Within DFT-r2SCAN, the (30-31) surface of Fe3GaSi2 (space group P6/mmm) is found to have a workfunction of 4.55 eV. IrNiP(2 1 0) surface (space group No. 216) (without spin polarization) was studied in DFT-r2SCAN, where its workfunction equals 5.13 eV. Within DFT-r2SCAN, ordered TiGe0.75Si0.25(0 1 2) surface (space group No. 11) is found to have a workfunction of 4.06 eV. Mn3Te6Tl2(1 3 0) surface (space group No. 12) was studied in DFT-r2SCAN, where its workfunction equals 4.82 eV. Within DFT (LDA), the (112) surface of MoCr3 (space group Cmcm) (no spin) is found to have a workfunction of 4.51 eV. Within DFT-r2SCAN, FeMnSi2(1 0 0) surface (space group No. 4) is found to have a workfunction of 4.51 eV. Within DFT-r2SCAN, Cu4LaY5(1 0 5) surface (space group No. 123) is found to have a workfunction of 3.35 eV. Within DFT-r2SCAN, the (112) surface of SrRhCd2 (space group Cmcm) is found to have a workfunction of 3.34 eV. Fe3Ge2Zr(1 0 0) surface (space group No. 11) was studied in DFT-r2SCAN, where its workfunction equals 4.14 eV. Within DFT-r2SCAN, CdFe2Sc6(1 0 0) surface (space group No. 71) is found to have a workfunction of 2.92 eV. CPbTm3(1 1 0) surface (space group No. 221) was studied in DFT-r2SCAN, where its workfunction equals 2.91 eV. Within DFT-r2SCAN, AgTeY2(0 1 0) surface (space group No. 63) is found to have a workfunction of 3.57 eV. Within DFT-PBEsol, C5Ti6(01-14) surface (space group No. 164) is found to have a workfunction of 4.15 eV. Within DFT-r2SCAN, the (001) surface of WRh (space group Pmma) is found to have a workfunction of 4.89 eV. Within DFT-r2SCAN, IrLaSn(10-10) surface (space group No. 189) is found to have a workfunction of 2.75 eV. Within DFT-r2SCAN, CoNiScSi3(1 1 6) surface (space group No. 139) (without spin polarization) is found to have a workfunction of 4.59 eV. Within r2SCAN+rVV10, the (001) surface of BiZr2O2 (space group I4/mmm) is found to have a workfunction of 5.12 eV. NdSb2Th(1 0 0) surface (space group No. 141) was studied in r2SCAN+rVV10, where its workfunction equals 3.42 eV. Within DFT-r2SCAN, BNZr4(1 0 1) surface (space group No. 74) is found to have a workfunction of 4.20 eV. Within DFT-PBEsol, Ca3Ni4Si4(1 0 0) surface (space group No. 71) (without spin polarization) is found to have a workfunction of 3.80 eV. The (332) surface of PdTl2 (space group I4/mcm) was studied in DFT-r2SCAN, where its workfunction equals 3.80 eV. NiSr8(1 1 1) surface (space group No. 225) was studied in DFT-r2SCAN, where its workfunction equals 2.61 eV. In2Sc3Se6(0 0 1) surface (space group No. 12) was studied in r2SCAN+rVV10, where its workfunction equals 4.31 eV. Ge7Sc3(1 3 1) surface (space group No. 65) was studied in DFT-r2SCAN, where its workfunction equals 4.01 eV.